First-principles data

At the HSE06 on r²SCAN geometries level, an H atom (neighbours Ga at 1.57 Å (which has 3 O), Zn at 2.23 Å (2 O); nearest O at 2.60 and 2.63 Å) at an O vacancy holding one H (charge -1; as H on metal; the missing O was bonded to 2 Ga and 1 Zn; nearest metals Zn at 1.6 Å, Ga at 1.7 Å, Ga at 1.9 Å, Ga at 3.2 Å and Ga at 3.2 Å) in non-crystalline In–Ga–Zn oxide with [In]:[Ga]:[Zn] = 1:4:1 (remark: such values missed their lab check, which had only other elements; a learned potential made the glass; metals trap two of the electrons, and in HSE06 such forms are almost never as stable as charge +1) shows a ²H C_Q of 0.072 MHz and a quadrupole asymmetry parameter η of 0.09.
According to DFT-r2SCAN, an O atom (bonded to 3 Ga; 2.72 Å from the defect) at an O vacancy holding one H (charge -1; as H on metal; the missing O was bonded to 3 Ga; nearest metals Ga at 1.7 Å, Ga at 1.8 Å, Ga at 2.2 Å, In at 3.2 Å and Ga at 3.4 Å) in amorphous InGaO_x (In/Ga = 1/5) (remark: such values missed their lab check; a learned potential made the glass; metals trap two of the electrons, and in HSE06 such forms are almost never as stable as charge +1) has a ¹⁷O quadrupolar coupling constant C_Q of 6.19 MHz and a quadrupole asymmetry parameter η of 0.15.
At the DFT-r2SCAN level, interstitial B diffusion in trimolybdenum silicide [Pm3̄n, cubic] (remark: not checked against measurements) shows an Em (3D diffusion, without ZPE) of 0.39 eV and an activation barrier for 3D migration including zero-point vibrational energy of 0.35 eV.
According to DFT-r2SCAN, a complex of Zr-site Sc and interstitial H (Sc(Zr)–Hᵢ) in monoclinic zirconium(IV) oxide [P2₁/c, monoclinic] (charge 0, atom: O with 3 Zr at 2.15 to 2.24 Å and 1 Sc at 2.16 Å, 2.2 Å from the defect) has an O Bader charge q (ground state) of -1.35 e and a Bader charge difference Δq of O (defective minus pristine crystal) of 0.01 e.